DFT results

A (310) slab of KPb2Pd2 [C2/m] was studied in r2SCAN, where its work function Φ equals 3.57 eV.
The (010) surface of Mg3Zn2Ga3 [Cmcm] was studied in r2SCAN, where its work function Φ equals 3.81 eV.
Within r2SCAN, a (201) slab of Pd4Si2Sr [P42/mnm] is found to have a work function Φ of 3.60 eV.
A (21-30) slab of CaZn5 [P6/mmm] was studied in r2SCAN, where its work function Φ equals 3.44 eV.
Within r2SCAN, a (213) slab of ZnZr2 [I4/mmm] is found to have a work function Φ of 3.77 eV.
Within r2SCAN, a (0001) slab of Al5Co2 [P63/mmc] (treated as non-magnetic) is found to have a work function Φ of 3.73 eV.
The (01-18) surface of Li2AgGa2 [R-3m] was studied in r2SCAN, where its work function Φ equals 3.62 eV.
Within r2SCAN, a (11-20) slab of Al3Hf2Ta2 [P6/mmm] is found to have a work function Φ of 4.41 eV.
Within PBEsol, a (210) slab of AlOs [Pm-3m] is found to have a work function Φ of 4.59 eV.
A (001) slab of NiPV [Pnma] was studied in r2SCAN, where its work function Φ equals 4.14 eV.
Within r2SCAN, a (111) slab of Co2SiV [Fm-3m] is found to have a work function Φ of 4.84 eV.
The (310) surface of CsCl-type GdAl [Pm-3m] was studied in r2SCAN, where its work function Φ equals 3.25 eV.
The (21-37) surface of Fe5Co2 [R-3m] was studied in r²SCAN+rVV10, where its work function Φ equals 4.25 eV.
Within r2SCAN, a (001) slab of N5ScTi4 [I4/m] is found to have a work function Φ of 2.54 eV.
A (11-20) slab of Ag2Cl6Mo [R-3] was studied in r²SCAN+rVV10, where its work function Φ equals 6.29 eV.
The (001) surface of Ti3Ta2C4 [C2/m] was studied in r2SCAN, where its work function Φ equals 3.28 eV.
Within r2SCAN, a (010) slab of C2Ta2Zr [Immm] is found to have a work function Φ of 3.81 eV.
Within r2SCAN, a (01-18) slab of Ta6Zn7 [R-3m] is found to have a work function Φ of 4.36 eV.
Within r2SCAN, a (112) slab of AsHfTa [Pnma] is found to have a work function Φ of 3.94 eV.
A (510) slab of Co4Fe5Ge [C2/m] was studied in r2SCAN, where its work function Φ equals 4.81 eV.
Within r2SCAN, the (110) surface of Ba3Ag4Au4 [Immm] is found to have a work function Φ of 2.91 eV.
Within r²SCAN+rVV10, a (11-20) slab of Al2NbTi3 [P-3m1] is found to have a work function Φ of 4.57 eV.
Within r2SCAN, a (111) slab of Co5Ir2 [C2/m] is found to have a work function Φ of 4.75 eV.
Within r²SCAN+rVV10, a (112) slab of BaSb2Sn [I4/mcm] is found to have a work function Φ of 3.78 eV.
A (010) slab of Mo2VW2 [C2/m] was studied in r2SCAN, where its work function Φ equals 4.67 eV.
The (015) surface of WNi2 [Immm] (no spin) was studied in r2SCAN, where its work function Φ equals 5.06 eV.
Within PBEsol, a (30-31) slab of Ga2InNi3 [P6/mmm] (treated as non-magnetic) is found to have a work function Φ of 4.49 eV.
Within r2SCAN, a (221) slab of Ge2Hf2Ta [P4/mbm] is found to have a work function Φ of 4.06 eV.
Within r2SCAN, a (111) slab of Al4NiZn [I41/amd] (treated as non-magnetic) is found to have a work function Φ of 4.44 eV.
A (010) slab of BaPtZn2 [Cmcm] was studied in r2SCAN, where its work function Φ equals 1.96 eV.
Within r2SCAN, a (111) slab of Hf3Sc [Cmcm] is found to have a work function Φ of 3.27 eV.
Within r2SCAN, the (211) surface of Sc4Ni4Ge7 [I4/mmm] (no spin) is found to have a work function Φ of 4.18 eV.